Simulation summary

[r2SCAN with HSE06 band edges] cubic calcium fluoride [Fm-3m], O-for-F substitution, μ_i = μ_i(pure element) for every species (remark: not checked against measurements): formation energy with the Fermi level at midgap = 3.76 eV, most stable charge state with the Fermi level at midgap = -1 e
[r²SCAN] amorphous In-Ga-Zn-O (In:Ga:Zn = 2:1:2), In atom (bonded to 6 O; 3.54 Å from the defect) at an O vacancy holding two H (charge 0; as two H on metals; the missing O was bonded to 2 In, 1 Ga and 1 Zn; nearest metals Zn at 1.9 Å, In at 2.2 Å, Ga at 2.3 Å, In at 2.6 Å and Zn at 3.1 Å) (remark: such values missed their lab check, which had only other elements; a learned potential made the glass; includes a lasting rearrangement of the glass): ¹¹⁵In nuclear quadrupole coupling constant (C_Q) = 112 MHz, η (EFG) = 0.16
[ωB97M-V//ωB97X-D3(BJ)] gaseous SeCl4, name: selenium tetrachloride: Cl 3p weight in the excess-electron MO of the relaxed anion = 55 %, Se 4p weight in the excess-electron MO of the relaxed anion = 38 %, Se 4s weight in the excess-electron MO of the relaxed anion = 5 %, RMS radius of the excess-electron orbital in the relaxed anion = 2.2 Å
[r2SCAN+rVV10] HfF4 adsorbed on the (0001) face of β-Si3N4 carrying 6.0 × 10¹⁴ cm⁻² NH2 and 6.0 × 10¹⁴ cm⁻² NH, molecular adsorption, coverage 0.67 nm⁻²: d_min(Hf_ads-N_surf) = 2.25 Å, d_min(H···F) for N-H···F hydrogen bonds donated by the surface = 2.13 Å, largest Hf-F bond length change upon adsorption = 0.079 Å
[r²SCAN] tetragonal Ni4LuAs2 [P42/mnm], after r2SCAN structural relaxation: Sharvin conductance per unit area through the (001) plane = 0.575 ×10¹⁵ S/m², Sharvin conductance per unit area through the (100) plane = 0.349 ×10¹⁵ S/m², Sharvin conductance per unit area through the (110) plane = 0.366 ×10¹⁵ S/m², Sharvin conductance per unit area through the (101) plane = 0.537 ×10¹⁵ S/m², Sharvin conductance per unit area through the (111) plane = 0.511 ×10¹⁵ S/m²
[HSE] a C dangling bond (backed by three Si) with added F near the interface of SiO2 on the polar faces of 4H-SiC, 0.9 Å into the 4H-SiC from interface 2, the C face, (000-1), of 4H-SiC against SiO2 (remark: one site in one model; the site was built around H, so may be tight; a lower structure may be missing; not checked against measurements): ΔE_pass (molecular F2 reference, E_F at 4H-SiC midgap, negative if exothermic) = -2.56 eV, passivation reaction energy (negative if exothermic) from HF, releasing 1/2 H2 (Fermi level at mid-gap of 4H-SiC) = 0.35 eV
[ωB97M-V/SMD//B3LYP-D4] In-As bond oxidation in an aqueous medium with HO2⁻ as the oxidant (InAs represented by an In(OH)2(H2O)-AsH2 cluster), multistep oxidation in 1 M etchant with 3 extra explicit solvent waters (remark: this method missed its lab check; includes the metal's uptake of water; the metal may hold too few waters): relative Gibbs energy of the pre-reactive complex (25 °C, separated reactants as zero) = -36.7 kJ/mol, Gibbs energy of the intermediate relative to the separated reactants (with the bond whole and no new group other than water on the metal after the oxidant has split, 25 °C) = -283.7 kJ/mol, free energy of the second transition state (In–As bond breaking) relative to the isolated reactants at 25 °C = -269.2 kJ/mol, Gibbs free energy of the product complex relative to the separated reactants at 25 °C = -305.1 kJ/mol
[GGA-PBEsol] wurtzite AlN alloyed with Y at 16.7% of the cation sites, (0001) film, -2% biaxial strain, Al40Y8N48 SQS cell, homogeneous polarization switching via the h-BN-like structure (remark: not checked against measurements): ferroelectric switching energy barrier = 494.2 meV per formula unit, reaction energy of polarization switching, E_final − E_initial, without dopant rearrangement = 6.5 meV per formula unit
[r2SCAN+rVV10] SiH2(NMe2)2 adsorbed on amorphous HfO2 with 6.7 OH per nm², molecular adsorption, coverage 0.84 nm⁻² (remark: one small patch, and a learned potential made the glass): d_min(N_ads-Hf_surf) = 2.64 Å, largest Si-N bond length change upon adsorption = 0.083 Å, largest C-N bond length change upon adsorption = 0.033 Å, largest Si-H bond length change upon adsorption = -0.016 Å
[RPBE//r2SCAN+rVV10] Si(111) with every top Si atom bearing a single H, etch step (*Si)SiBr3 + Br(g) → *Si• + SiBr4(g) (Br• breaking the last Si-Si back bond), cell area 1.15 nm² (remark: not checked against measurements; its electronic state is in doubt; without the halogen atom's spin-orbit coupling): energy of the adsorbed products relative to the separated reactants, before desorption = -1.27 eV
[PBEsol ΔSCF on r2SCAN+rVV10 geometries] a-SiO2 with OH coverage of 4.1 nm⁻², C atom (in C7H6O; bonded to 3 C) of reacted benzaldehyde (inserted into a surface Si-O bond), at a coverage of 0.69/nm² (remark: not checked against measurements; one small patch, and a learned potential made the glass; the surface is metastable, as it has a lower form; other products may be lower): core-level C 1s binding-energy shift (relative to C bonded to 3 C in gaseous benzaldehyde) = -0.56 eV
[unimolecular rate theory on PBE0-D3(BJ)] gaseous WO2Br2, 10 Pa diluted in 100 Pa N2 (remark: the same calculation in ωB97M-V missed its lab check on main-group rates): upper bound on the total one-step unimolecular decomposition rate constant, as log10(k/s⁻¹), at 100 °C = -36.5, upper bound on the total one-step unimolecular decomposition rate constant, as log10(k/s⁻¹), at 200 °C = -25.6, upper bound on the total one-step unimolecular decomposition rate constant, as log10(k/s⁻¹), at 300 °C = -18.7, upper bound on the total one-step unimolecular decomposition rate constant, as log10(k/s⁻¹), at 400 °C = -13.9
[rev-vdW-DF2 on r2SCAN+rVV10 geometries] one V atom on a free-standing graphene membrane from which one C atom has been removed (remark: the same calculation in r2SCAN+rVV10 missed its lab check): E_ads at the most favorable site, referenced to the isolated atom, positive for binding = 7.47 eV, transition-state energy relative to the isolated atom, for passage through the sheet = -4.33 eV, energy at the most stable site relative to an adatom on the pristine sheet = -6.21 eV, transition-state energy for passing through the sheet, relative to an adatom on the pristine sheet = -3.07 eV
[non-spin-polarized r2SCAN+rVV10//rev-vdW-DF2] dissociation of adsorbed CH2CHO into adsorbed CH2CO and H on Ru(0001) (remark: the same calculation in rev-vdW-DF2 missed its lab check; these minima needn't be the lowest): forward activation energy from the local minimum immediately preceding the transition state = 0.162 eV, reverse barrier from the local minimum just after the transition state = 0.559 eV
[HSE06 on r2SCAN geometries] amorphous Ga-Zn-O with Ga:Zn = 1:2, O atom (bonded to 1 Ga and 3 Zn; to 1 Ga and 2 Zn without the defect; 3.94 Å from the defect) at an O vacancy (charge +2; the missing O was bonded to 4 Zn; nearest metals Zn at 2.1 Å, Zn at 2.4 Å, Zn at 2.5 Å, Zn at 2.9 Å and Ga at 3.0 Å) (remark: such values missed their lab check; a learned potential made the glass; includes a lasting rearrangement of the glass): NQCC C_Q for ¹⁷O = -2.79 MHz
[ωB97M-V//ωB97X-D3(BJ)] gaseous FeF(CO)2, name: dicarbonylfluoroiron (remark: not checked against measurements; a ground state's spin is unsure; spin-contaminated): vertical electron affinity (VEA) = 1.27 eV